Computed values

| Crystal | Symmetry | Case | Functional | Remark | Result |
|---|---|---|---|---|---|
| SnW3S3Se5 | P3m1, No. 156 | - | rSCAN | - | density of states within about 0.4 eV of the Fermi level 0.141 states/eV per atom |
| Co5CuO8 | F-43m, No. 216 | - | PBEsol | doubtful | density of states within about 0.4 eV of the Fermi level 0.472 states/eV per atom; spin polarisation near the Fermi level -36.11 % |
| Cu2ZnO3 | P4/nmm, No. 129 | - | vdW-DF2 | doubtful | density of states within about 0.4 eV of the Fermi level 0.373 states/eV per atom |
| PbSiGe2 | P-4m2, No. 115 | uniaxial [110] strain of -3% | revPBE | - | density of states within about 0.4 eV of the Fermi level 0.125 states/eV per atom |
| InTaScC | P-6m2, No. 187 | - | LAK | - | density of states within about 0.4 eV of the Fermi level 0.279 states/eV per atom |
| Ni9Pt2Fe | P4/mmm, No. 123 | uniaxial [001] strain of -2% | PBE | - | density of states within about 0.4 eV of the Fermi level 1.270 states/eV per atom; spin polarisation near the Fermi level -54.30 %; largest spin moment on one atom 2.896 μB; energy relative to the unstrained cell 2.396 meV/atom; uniaxial stress, positive in tension -3.000 GPa |
| GaAlMg14 | Amm2, No. 38 | - | PW91 | - | density of states within about 0.4 eV of the Fermi level 0.380 states/eV per atom |
| PbMo6S8 | R-3, No. 148 | - | LDA | doubtful: the average over energy may be far from the value at the Fermi level itself, and can even change the other way | density of states within about 0.4 eV of the Fermi level 0.461 states/eV per atom |
| InB5P6 | Amm2 | - | optB88-vdW | - | density of states within about 0.4 eV of the Fermi level 0.083 states/eV per atom |
| Ti6CN5 | C2/m, No. 12 | - | optB88-vdW | - | density of states within about 0.4 eV of the Fermi level 0.363 states/eV per atom |
| VSi2C3 | P3m1, No. 156 | - | PBEsol | doubtful: the average over energy may be far from the value at the Fermi level itself, and can even change the other way | density of states within about 0.4 eV of the Fermi level 0.265 states/eV per atom |
| NbW3S8 | Pmm2 | - | PBE | - | density of states within about 0.4 eV of the Fermi level 0.227 states/eV per atom |
| NbVO4 | Cm, No. 8 | - | PBEsol | - | density of states within about 0.4 eV of the Fermi level 0.317 states/eV per atom; spin polarisation near the Fermi level 52.32 %; largest spin moment on one atom 1.570 μB |
| GaCuWCr | P4mm, No. 99 | at 12 GPa | PBEsol | - | density of states within about 0.4 eV of the Fermi level 0.633 states/eV per atom; largest spin moment on one atom 1.918 μB |
| InCuSiO4 | I212121, No. 24 | at 3 GPa | r2SCAN | - | density of states within about 0.4 eV of the Fermi level 0.346 states/eV per atom |
| W2Nb2Se5Te3 | Pm, No. 6 | - | PBE+D3(BJ) | - | density of states within about 0.4 eV of the Fermi level 0.444 states/eV per atom |
| ZrV3Se6Te2 | Pm, No. 6 | - | LDA | - | density of states within about 0.4 eV of the Fermi level 0.671 states/eV per atom; spin polarisation near the Fermi level 13.03 %; largest spin moment on one atom 0.981 μB |
| ReMo3S8 | Imm2 | - | r2SCAN+rVV10 | - | density of states within about 0.4 eV of the Fermi level 0.236 states/eV per atom |
| Zr2S3Te | Pmn21, No. 31 | - | r2SCAN+rVV10 | - | density of states within about 0.4 eV of the Fermi level 0.262 states/eV per atom |
| stannite-type SnFeCu2Se4 | - | +1.5% biaxial strain parallel to (001) | PBEsol | - | density of states within about 0.4 eV of the Fermi level 0.412 states/eV per atom; largest spin moment on one atom 2.923 μB; energy relative to the unstrained cell 2.146 meV/atom; mean in-plane stress, positive in tension 1.011 GPa |
| RuMoSiGe | Pmm2, No. 25 | - | PBE | - | density of states within about 0.4 eV of the Fermi level 0.688 states/eV per atom |
| Ti3Ta2Nb3C4 | P3m1 | +1.2% biaxial strain in the (0001) plane | PBEsol | - | density of states within about 0.4 eV of the Fermi level 0.722 states/eV per atom; energy relative to the unstrained cell 5.825 meV/atom; mean in-plane stress, positive in tension 5.655 GPa |
| Fe6PtNi5 | P4/mmm | -0.8% uniaxial strain along [110] | PBE | - | density of states within about 0.4 eV of the Fermi level 0.784 states/eV per atom; spin polarisation near the Fermi level -50.19 %; largest spin moment on one atom 2.704 μB; energy relative to the unstrained cell 0.359 meV/atom; uniaxial stress, positive in tension -1.079 GPa |
| Co3N4 | F-43m, No. 216 | cell parameters taken from Co3O4 | PBEsol | doubtful | density of states within about 0.4 eV of the Fermi level 0.828 states/eV per atom |